crystal, symmetry, case, functional, remark, result
Y4Ir2Au, No. 166, gold-197 Mössbauer spectra, r²SCAN, -, quadrupole splitting (Au) -0.05 mm/s; field gradient Vzz (Au) -0.48 ×10²¹ V/m²; field gradient's asymmetry (Au) 0.00
Mg2NbN3, No. 15, Nb on the Mg site (NbMg), r2SCAN with HSE06 band edges, further charges may be stable, zero phonon line (hole capture at charge +2) 1.65 eV; emission peak if radiative (hole capture at charge +2) 1.24 eV
MgZn4O5, No. 156, "native Zn interstitial (Zn_{i}), Δμ at the growth limit of lowest defect ΔHf", r2SCAN with HSE06 band edges, further charges may be stable, formation energy with Fermi level at valence band top (charge +2) -1.75 eV
Mn3Pd3Au2, No. 65, -, r2SCAN+SOC, -, magnetic anisotropy constant 0.20 MJ/m³; magnetic anisotropy energy 0.050 meV per magnetic atom; magnetic anisotropy field 1.0 T; magnetic hardness parameter 1.05; bound on the energy product 44 kJ/m³
(O2)RhF6, No. 2, -, r2SCAN+rVV10, -, formation energy -1.17 eV per atom
CaZrV2O8, I-4m2, "Nb on Zr's site, in the growth that favours it most", r2SCAN with HSE06 band edges, -, formation energy with Fermi level in mid gap 0.01 eV
Ba3Ag4Au2, C2/m, -, r²SCAN, -, field gradient Vzz (Au) 23.5 ×10²¹ V/m²; field gradient's asymmetry (Au) 0.03; quadrupole coupling size (Au) 310 MHz; highest NQR line (Au) 155 MHz
tetragonal BaTiO3(100) grown on BaSrTi2O6(110) [perovskite (100)], -, -, r2SCAN+rVV10, -, interface dipole 3.26 eV
Y3Co4Si4, Immm, -, r2SCAN+SOC, -, magnetic anisotropy constant 0.024 MJ/m³; magnetic anisotropy energy 0.013 meV per magnetic atom
CrGe, P213, -, r²SCAN, -, Curie Weiss temperature -1030 K
YAuSn, No. 186, gold-197 Mössbauer spectra, r²SCAN, -, quadrupole splitting (Au) 0.41 mm/s; field gradient Vzz (Au) 3.89 ×10²¹ V/m²; field gradient's asymmetry (Au) 0.00
Mn6CoNi, No. 123, -, r2SCAN+SOC, -, magnetic anisotropy constant 0.30 MJ/m³; magnetic anisotropy energy 0.027 meV per magnetic atom; magnetic anisotropy field 0.95 T; magnetic hardness parameter 0.77; bound on the energy product 129 kJ/m³